{"formula": "a-In-Zn-O (cation ratio In:Zn = 5:1)", "case": "Zn atom (bonded to 3 O and 1 H; to 4 O without the defect; 1.85 Å from the defect) at an O vacancy holding one H (charge +1; as H on metal; the missing O was bonded to 1 In and 2 Zn; nearest metals Zn at 1.8 Å, Zn at 1.9 Å, In at 2.0 Å, In at 3.2 Å and In at 3.7 Å)", "xc": "r²SCAN", "remark": "not checked against measurements; a learned potential made the glass; without the cell's charged background, about 0.2 eV higher per unit of positive charge; with the core hole its sign may differ", "initial-state Zn 1s core-level binding energy shift relative to the Zn average in the defect-free film [eV]": 0.56, "initial-state chemical shift of the Zn 1s XPS binding energy from the same atom's defect-free value [eV]": 0.52}
{"formula": "amorphous InGaZnO_x (In/Ga/Zn molar ratio 1/3/6)", "case": "Zn atom (bonded to 4 O; 3.61 Å from the defect) at an O vacancy with one H 2.4 Å away (charge -1; as H on metal; the missing O was bonded to 2 In, 1 Ga and 1 Zn; the metals nearest to the vacant site are In at 1.7 Å, Ga at 1.9 Å, Zn at 2.3 Å, In at 2.6 Å and Zn at 3.4 Å)", "xc": "r²SCAN", "remark": "not checked against measurements; a learned potential made the glass; it may ionize in a larger cell; metals trap two of the electrons, and in HSE06 such forms are almost never as stable as charge +1; without the cell's charged background, about 0.2 eV higher per unit of positive charge; with the core hole its sign may differ", "initial-state Zn 1s core-level binding energy shift relative to the Zn average in the defect-free film [eV]": -0.29, "initial-state chemical shift of the Zn 1s XPS binding energy from the same atom's defect-free value [eV]": 0.01}
{"formula": "a-In-Zn-O (cation ratio In:Zn = 1:2)", "case": "Zn atom (with a share of the trapped electrons; neighbours O at 1.94, 1.95 and 2.00 Å; nearest metal In at 2.61 Å; 3.31 Å from the defect) at interstitial H (charge -1; as a hydroxyl; nearest metals In at 2.5 Å, In at 2.6 Å, In at 2.8 Å, In at 2.9 Å and In at 3.3 Å)", "xc": "r²SCAN", "remark": "not checked against measurements; a learned potential made the glass; metals trap two of the electrons, and in HSE06 such forms are almost never as stable as charge +1; includes a lasting rearrangement of the glass; without the cell's charged background, about 0.2 eV higher per unit of positive charge; with the core hole its sign may differ", "initial-state Zn 1s core-level binding energy shift relative to the Zn average in the defect-free film [eV]": 0.59, "initial-state chemical shift of the Zn 1s XPS binding energy from the same atom's defect-free value [eV]": 0.81}
{"formula": "low-density non-crystalline InGaZnO₄ (mass density 4.75 g/cm³)", "case": "Zn atom (bonded to 4 O; 3.97 Å from the defect) at an O vacancy (charge +2; the missing O was bonded to 2 In and 1 Ga; nearest metals Ga at 2.1 Å, In at 2.3 Å, In at 3.2 Å, In at 3.2 Å and Zn at 4.0 Å)", "xc": "r²SCAN", "remark": "not checked against measurements; a learned potential made the glass; includes a lasting rearrangement of the glass; without the cell's charged background, about 0.2 eV higher per unit of positive charge; with the core hole its sign may differ", "initial-state Zn 1s core-level binding energy shift relative to the Zn average in the defect-free film [eV]": -0.17, "initial-state chemical shift of the Zn 1s XPS binding energy from the same atom's defect-free value [eV]": 0.05}
{"formula": "amorphous In-Ga-Zn oxide (In:Ga:Zn = 1:2:1)", "case": "Zn atom (with a share of the trapped electrons; neighbours O at 1.92, 2.07 and 2.34 Å; nearest metal In at 2.53 Å; 4.04 Å from the defect) at interstitial H (charge -1; as a hydroxyl; nearest metals Zn at 2.3 Å, Zn at 2.4 Å, Ga at 2.6 Å, Zn at 2.8 Å and Ga at 3.1 Å)", "xc": "r²SCAN", "remark": "not checked against measurements; a learned potential made the glass; metals trap two of the electrons, and in HSE06 such forms are almost never as stable as charge +1; without the cell's charged background, about 0.2 eV higher per unit of positive charge; with the core hole its sign may differ", "initial-state Zn 1s core-level binding energy shift relative to the Zn average in the defect-free film [eV]": 0.91, "initial-state chemical shift of the Zn 1s XPS binding energy from the same atom's defect-free value [eV]": 0.07}
{"formula": "amorphous InGaZnO_x (In/Ga/Zn molar ratio 10/1/1)", "case": "Zn atom (bonded to 4 O; 3.53 Å from the defect) at an O vacancy holding one H (charge +1; as H on metal; the missing O was bonded to 3 In and 1 Zn; nearest metals In at 2.2 Å, In at 2.3 Å, Zn at 2.7 Å, In at 2.7 Å and Zn at 3.6 Å)", "xc": "r²SCAN", "remark": "not checked against measurements; a learned potential made the glass; without the cell's charged background, about 0.2 eV higher per unit of positive charge; with the core hole its sign may differ", "initial-state Zn 1s core-level binding energy shift relative to the Zn average in the defect-free film [eV]": 0.20, "initial-state chemical shift of the Zn 1s XPS binding energy from the same atom's defect-free value [eV]": -0.13}
{"formula": "amorphous InGaZnO_x (In/Ga/Zn molar ratio 2/1/1)", "case": "Zn atom (bonded to 4 O; 3.94 Å from the defect) at an O vacancy (charge +2; the missing O was bonded to 1 In and 2 Ga; nearest metals Ga at 1.7 Å, Ga at 2.2 Å, In at 2.3 Å, Zn at 3.1 Å and In at 3.3 Å)", "xc": "r²SCAN", "remark": "not checked against measurements; a learned potential made the glass; includes a lasting rearrangement of the glass; without the cell's charged background, about 0.2 eV higher per unit of positive charge; with the core hole its sign may differ", "initial-state Zn 1s core-level binding energy shift relative to the Zn average in the defect-free film [eV]": 0.00, "initial-state chemical shift of the Zn 1s XPS binding energy from the same atom's defect-free value [eV]": 0.22}
{"formula": "a-Ga-Zn-O (cation ratio Ga:Zn = 1:1)", "case": "Zn atom (bonded to 3 O; to 4 O without the defect; 2.41 Å from the defect) at an O vacancy holding one H (charge +1; as H on metal; the missing O was bonded to 2 Ga and 2 Zn; nearest metals Ga at 1.8 Å, Ga at 2.1 Å, Zn at 2.4 Å, Zn at 2.4 Å and Zn at 3.5 Å)", "xc": "r²SCAN", "remark": "not checked against measurements; a learned potential made the glass; without the cell's charged background, about 0.2 eV higher per unit of positive charge; with the core hole its sign may differ", "initial-state Zn 1s core-level binding energy shift relative to the Zn average in the defect-free film [eV]": 0.98, "initial-state chemical shift of the Zn 1s XPS binding energy from the same atom's defect-free value [eV]": 0.74}
{"formula": "amorphous InGaZnO_x (In/Ga/Zn molar ratio 1/3/2)", "case": "Zn atom (bonded to 4 O; 3.70 Å from the defect) at an O vacancy holding two H (charge 0; as two H on metals; the missing O was bonded to 2 Ga and 2 Zn; nearest metals Zn at 1.9 Å, Ga at 2.0 Å, Ga at 2.1 Å, Zn at 2.4 Å and Zn at 3.4 Å)", "xc": "r²SCAN", "remark": "not checked against measurements; a learned potential made the glass; with the core hole its sign may differ", "initial-state Zn 1s core-level binding energy shift relative to the Zn average in the defect-free film [eV]": -0.08, "initial-state chemical shift of the Zn 1s XPS binding energy from the same atom's defect-free value [eV]": -0.12}
{"formula": "a-Ga-Zn-O (cation ratio Ga:Zn = 1:2)", "case": "Zn atom (bonded to 4 O; 3.00 Å from the defect) at an O vacancy holding two H (charge 0; as two H on metals; the missing O was bonded to 2 Ga and 1 Zn; nearest metals Zn at 1.7 Å, Ga at 2.3 Å, Ga at 2.3 Å, Zn at 3.4 Å and Ga at 3.4 Å)", "xc": "r²SCAN", "remark": "not checked against measurements; a learned potential made the glass; with the core hole its sign may differ", "initial-state Zn 1s core-level binding energy shift relative to the Zn average in the defect-free film [eV]": -0.11, "initial-state chemical shift of the Zn 1s XPS binding energy from the same atom's defect-free value [eV]": 0.02}
{"formula": "a-Ga-Zn-O (cation ratio Ga:Zn = 2:1)", "case": "Zn atom (bonded to 4 O; 3.82 Å from the defect) at an O vacancy holding one H (charge +1; as H on metal; the missing O was bonded to 2 Ga and 2 Zn; nearest metals Zn at 1.9 Å, Ga at 1.9 Å, Zn at 2.4 Å, Ga at 2.4 Å and Zn at 3.4 Å)", "xc": "r²SCAN", "remark": "not checked against measurements; a learned potential made the glass; without the cell's charged background, about 0.2 eV higher per unit of positive charge; with the core hole its sign may differ", "initial-state Zn 1s core-level binding energy shift relative to the Zn average in the defect-free film [eV]": 0.47, "initial-state chemical shift of the Zn 1s XPS binding energy from the same atom's defect-free value [eV]": 0.08}
{"formula": "amorphous InGaZnO_x (In/Ga/Zn molar ratio 1/1/4)", "case": "Zn atom (bonded to 4 O; 3.53 Å from the defect) at interstitial H (charge -1; as H on metal; nearest metals Zn at 1.9 Å, In at 1.9 Å, Zn at 2.2 Å, Zn at 2.5 Å and Zn at 3.2 Å)", "xc": "r²SCAN", "remark": "not checked against measurements; a learned potential made the glass; usually not the lowest form at this charge; includes a lasting rearrangement of the glass; without the cell's charged background, about 0.2 eV higher per unit of positive charge; with the core hole its sign may differ", "initial-state Zn 1s core-level binding energy shift relative to the Zn average in the defect-free film [eV]": 0.10, "initial-state chemical shift of the Zn 1s XPS binding energy from the same atom's defect-free value [eV]": -0.04}